Calculated properties

crystal & symmetry & functional & cohesive energy from auxiliary-field quantum Monte Carlo [eV per atom] & correlation share of E_coh [%] & lab value \\
\hline
AlCuSSe & Pmm2, orthorhombic & AFQMC on cohesion (with the RPA's size correction) & 4.11 & 41 & - \\
BLiO4Si & I-4, tetragonal & AFQMC on cohesion (with the RPA's size correction) & 6.18 & 29 & - \\
cubic perovskite BaO3Sn & - & AFQMC on cohesion (with the RPA's size correction) & 5.22 & 41 & - \\
cubic antiperovskite AsCa3N & - & AFQMC on cohesion (with the RPA's size correction) & 3.82 & 43 & - \\
Sc2OS2 & C2/m & AFQMC on cohesion (with the RPA's size correction) & 6.02 & 31 & - \\
AgGaMgSe3 & Cm, monoclinic & AFQMC on cohesion (with the RPA's size correction) & 3.39 & 39 & - \\
SrTiN2 & P4/nmm & AFQMC on cohesion (with the RPA's size correction) & 5.457 & 51 & - \\
Ca2O3Sr & P-3m1, trigonal & AFQMC on cohesion (with the RPA's size correction) & 5.38 & 34 & - \\
Li2HgSnTe4 & I-42m & AFQMC on cohesion (with the RPA's size correction) & 2.66 & 46 & - \\
Bi2Mg2Sr & P-3m1, trigonal & AFQMC on cohesion (with the RPA's size correction) & 2.76 & 47 & - \\
AlGeLiSe4 & I-4, tetragonal & AFQMC on cohesion (with the RPA's size correction) & 3.68 & 40.5 & - \\
wurtzite GaN & P63mc & AFQMC on cohesion (with the RPA's size correction) & 4.609 & 46 & cohesive energy 901 kJ/mol, or 4.67 eV per atom (heats of formation) \\
AgAuO2 & P21/c, monoclinic & AFQMC on cohesion (with the RPA's size correction) & 3.091 & 76 & - \\
α-Li2O & - & AFQMC on cohesion (with the RPA's size correction) & 4.03 & 34 & cohesive energy 279 kcal/mol (298 K) \\
LiSnCl3 & R3c & AFQMC on cohesion (with the RPA's size correction) & 3.39 & 34.9 & - \\
AgAsO2 & P21, monoclinic & AFQMC on cohesion (with the RPA's size correction) & 3.745 & 56 & - \\
MgP2Sn & I-42d, tetragonal & AFQMC on cohesion (with the RPA's size correction) & 3.43 & 47 & - \\
Cd2P2Sr & P-3m1, trigonal & AFQMC on cohesion (with the RPA's size correction) & 2.82 & 47.7 & - \\
NaO4RbZn3 & Cm, monoclinic & AFQMC on cohesion (with the RPA's size correction) & 3.51 & 43 & - \\
anti-Ruddlesden–Popper Ca4As2O & I4/mmm & AFQMC on cohesion (with the RPA's size correction) & 4.145 & 36 & - \\
CdLiSb & P63mc, hexagonal & AFQMC on cohesion (with the RPA's size correction) & 2.22 & 54 & - \\
MgS & F-43m, cubic & AFQMC on cohesion (with the RPA's size correction) & 3.985 & 27 & MgS (Fm-3m): cohesive energy 4 eV per atom (from formation heats) \\
BaS4Sn3 & Pm, monoclinic & AFQMC on cohesion (with the RPA's size correction) & 4.01 & 46 & - \\
monteponite (CdO) & - & AFQMC on cohesion (with the RPA's size correction) & 3.22 & 54 & cohesive energy 148 kcal/mol (six-coordinate structure) \\